{"formula": "PtRh2Mg", "sg": "P4/mmm, No. 123", "case": "point defect Cu_Rh, site fraction 1/16", "xc": "PET-OMat-S (machine-learned potential)", "substitution energy [eV]": -0.05}